Simulation summary

| crystal | space group | system | functional | result |
|---|---|---|---|---|
| Ti4IrBi2 | I4/mcm, #140 | 193Ir Mössbauer spectrum | r²SCAN | quadrupole splitting (Ir) -1.69 mm/s; field gradient Vzz (Ir) -10.8 ×10²¹ V/m²; field gradient's asymmetry (Ir) 0.23 |
| AuRhS2 | R-3m, #166 | 197Au Mössbauer spectrum | r²SCAN | quadrupole splitting (Au) -5.14 mm/s; field gradient Vzz (Au) -48.5 ×10²¹ V/m²; field gradient's asymmetry (Au) 0.00 |
| Ni2IrPt | P4/mmm | 193Ir Mössbauer spectrum | r²SCAN | quadrupole splitting (Ir) 1.18 mm/s; field gradient Vzz (Ir) 7.64 ×10²¹ V/m²; field gradient's asymmetry (Ir) 0.00 |
| SrIrGaAl3 | Pmma, #51 | 193Ir Mössbauer spectrum | r²SCAN | quadrupole splitting (Ir) 1.35 mm/s; field gradient Vzz (Ir) 8.40 ×10²¹ V/m²; field gradient's asymmetry (Ir) 0.50 |
| Ti2Ni2IrPdAl2 | P-4m2, #115 | 193Ir Mössbauer spectrum | r²SCAN | quadrupole splitting (Ir) -0.14 mm/s; field gradient Vzz (Ir) -0.90 ×10²¹ V/m²; field gradient's asymmetry (Ir) 0.32 |
| Pr2AuP3 | Pnma | 197Au Mössbauer spectrum | r²SCAN | quadrupole splitting (Au) 3.97 mm/s; field gradient Vzz (Au) 36.8 ×10²¹ V/m²; field gradient's asymmetry (Au) 0.32 |
| Mg3Ir2Al7 | C2/c, #15 | 193Ir Mössbauer spectrum | r²SCAN | quadrupole splitting (Ir) -0.77 mm/s; field gradient Vzz (Ir) -4.59 ×10²¹ V/m²; field gradient's asymmetry (Ir) 0.74 |
| V5Au | Cmmm, #65 | 197Au Mössbauer spectrum | r²SCAN | quadrupole splitting (Au) 3.05 mm/s; field gradient Vzz (Au) 28.0 ×10²¹ V/m²; field gradient's asymmetry (Au) 0.41 |
| Mg2AuZn | P4/mmm, #123 | 197Au Mössbauer spectrum | r²SCAN | quadrupole splitting (Au) -0.35 mm/s; field gradient Vzz (Au) -3.31 ×10²¹ V/m²; field gradient's asymmetry (Au) 0.08 |
| Mg2Ir3P | R-3m, #166 | 193Ir Mössbauer spectrum | r²SCAN | quadrupole splitting (Ir) -3.34 mm/s; field gradient Vzz (Ir) -21.2 ×10²¹ V/m²; field gradient's asymmetry (Ir) 0.35 |
| YMg5Ir2 | Immm, #71 | 193Ir Mössbauer spectrum | r²SCAN | quadrupole splitting (Ir) -1.06 mm/s; field gradient Vzz (Ir) -6.88 ×10²¹ V/m²; field gradient's asymmetry (Ir) 0.06 |
| LaIr2GaSi | I4mm, #107 | 193Ir Mössbauer spectrum | r²SCAN | quadrupole splitting (Ir) -0.79 mm/s; field gradient Vzz (Ir) -4.81 ×10²¹ V/m²; field gradient's asymmetry (Ir) 0.64 |